First-principles data

According to PBEsol at r2SCAN's lattice, C on B's site next to C on N's site in BN (F-43m) (charge 0, C3v symmetry, atom: the other of the defect's two C, with 1 C and 3 N as neighbours) has a highest local vibrational mode (LVM) frequency with only this atom allowed to move of 1007 cm-1.
According to r2SCAN, Se on As's site next to Si on As's site in zinc-blende GaAs (F-43m) (charge 0, Cs symmetry, atom: the defect's Si, with 4 Ga as neighbours) has a highest local vibrational mode (LVM) frequency with only this atom allowed to move of 363 cm-1, a single-atom vibrational frequency along the axis of intermediate stiffness with all other atoms frozen of 361 cm-1 and a single-atom vibrational frequency in the softest direction with all other atoms frozen of 344 cm-1.
According to r2SCAN, the N(O)–Si(Ga) center in monoclinic Ga₂O₃ (charge 0, at a 4-fold site of O and a 4-fold site of Ga, Cs symmetry, atom: the defect's N, with 1 Si and 3 Ga as neighbours) has a highest local vibrational mode (LVM) frequency with only this atom allowed to move of 833 cm-1, a single-atom vibrational frequency along the axis of intermediate stiffness with all other atoms frozen of 574 cm-1 and a single-atom vibrational frequency in the softest direction with all other atoms frozen of 522 cm-1.
According to r2SCAN, the Mg(Al)–Si(Al) center in theta-Al₂O₃ (charge 0, C1 symmetry, atom: the defect's Si, with 4 O as neighbours) has a highest local vibrational mode (LVM) frequency with only this atom allowed to move of 712 cm-1, a single-atom vibrational frequency along the axis of intermediate stiffness with all other atoms frozen of 652 cm-1 and a single-atom vibrational frequency in the softest direction with all other atoms frozen of 597 cm-1.
According to r2SCAN, the Ti(Hf)–Oᵢ center in HfO₂ (Pca2₁) (charge +2, at a 3-fold site of O, C1 symmetry, atom: the defect's O with the shorter distance to its nearest O, with 1 O, 1 Ti and 2 Hf as neighbours) has a highest local vibrational mode (LVM) frequency with only this atom allowed to move of 694 cm-1, a single-atom vibrational frequency along the axis of intermediate stiffness with all other atoms frozen of 507 cm-1 and a single-atom vibrational frequency in the softest direction with all other atoms frozen of 326 cm-1.
According to r2SCAN, Zr on Al's site next to interstitial N in wurtzite AlN (P63mc) (charge +1, C1 but nearly Cs symmetry, atom: the defect's N, with 1 N, 2 Al and 1 Zr as neighbours) (remark: the structure changed as it relaxed) has a highest local vibrational mode (LVM) frequency with only this atom allowed to move of 987 cm-1, a single-atom vibrational frequency along the axis of intermediate stiffness with all other atoms frozen of 562 cm-1 and a single-atom vibrational frequency in the softest direction with all other atoms frozen of 448 cm-1.
At the r2SCAN level, the S(C)–Ti(Si) center in 4H-SiC (4H polytype, charge +2, C3v symmetry, atom: the defect's S, with 3 Si and 1 Ti as neighbours) shows a highest local vibrational mode (LVM) frequency with only this atom allowed to move of 403 cm-1, a single-atom vibrational frequency along the axis of intermediate stiffness with all other atoms frozen of 400 cm-1 and a single-atom vibrational frequency in the softest direction with all other atoms frozen of 370 cm-1.
According to r2SCAN, the Mg(Hf)–N(O) center in ordered Hf₀.₅Zr₀.₅O₂ (Pc) (polar orthorhombic phase, Hf and Zr in alternate (001) planes, charge +2, at a 3-fold site of O, C1 symmetry, atom: the defect's N, with 2 O, 1 Mg and 1 Hf as neighbours) has a highest local vibrational mode (LVM) frequency with only this atom allowed to move of 921 cm-1, a single-atom vibrational frequency along the axis of intermediate stiffness with all other atoms frozen of 738 cm-1 and a single-atom vibrational frequency in the softest direction with all other atoms frozen of 367 cm-1.
According to PBEsol at r2SCAN's lattice, the Al(Si)–S(O) center in low quartz (SiO₂) (charge +1, C1 symmetry, atom: the defect's Al, with 4 O as neighbours) (remark: the structure may be metastable in r2SCAN) has a highest local vibrational mode (LVM) frequency with only this atom allowed to move of 632 cm-1.
According to r2SCAN, the C(S)–Cl(S) center in 2H-MoS₂ (2H polytype, at the measured lattice, charge +1, C3v symmetry, atom: the defect's C, with 3 Mo as neighbours) has a highest local vibrational mode (LVM) frequency with only this atom allowed to move of 610 cm-1, a single-atom vibrational frequency along the axis of intermediate stiffness with all other atoms frozen of 604 cm-1 and a single-atom vibrational frequency in the softest direction with all other atoms frozen of 592 cm-1.
At the r2SCAN level, the Al(Zn)–N(Se) center in zinc blende ZnSe (F4̄3m) (charge 0, C3v symmetry, atom: the defect's Al, with 1 N and 3 Se as neighbours) shows a highest local vibrational mode (LVM) frequency with only this atom allowed to move of 425 cm-1, a single-atom vibrational frequency along the axis of intermediate stiffness with all other atoms frozen of 288 cm-1 and a single-atom vibrational frequency in the softest direction with all other atoms frozen of 287 cm-1.
At the r2SCAN level, the Be(In)–N(P) center in zinc blende InP (F4̄3m) (charge +2, Cs symmetry, atom: the defect's N, with 1 Be and 1 P as neighbours) shows a highest local vibrational mode (LVM) frequency with only this atom allowed to move of 898 cm-1, a single-atom vibrational frequency along the axis of intermediate stiffness with all other atoms frozen of 375 cm-1 and a single-atom vibrational frequency in the softest direction with all other atoms frozen of 244 cm-1.
At the r2SCAN level, the Pt(Si)–Liᵢ center in diamond cubic Si (Fd3̄m) (charge +1, C3v symmetry, atom: the defect's Li, with 9 Si and 1 Pt as neighbours) (remark: the ground state's spin is unsure) shows a highest local vibrational mode (LVM) frequency with only this atom allowed to move of 431 cm-1, a single-atom vibrational frequency along the axis of intermediate stiffness with all other atoms frozen of 411 cm-1, a single-atom vibrational frequency in the softest direction with all other atoms frozen of 410 cm-1 and a largest wavenumber from the one-atom partial Hessian (rest of the 64-site supercell frozen, one k-point) of 426 cm-1.
At the r2SCAN level, the N(O)–S(O) center in B4 ZnO (charge -1, C1 symmetry, atom: the defect's N, with 4 Zn as neighbours) shows a highest local vibrational mode (LVM) frequency with only this atom allowed to move of 628 cm-1, a single-atom vibrational frequency along the axis of intermediate stiffness with all other atoms frozen of 599 cm-1 and a single-atom vibrational frequency in the softest direction with all other atoms frozen of 590 cm-1.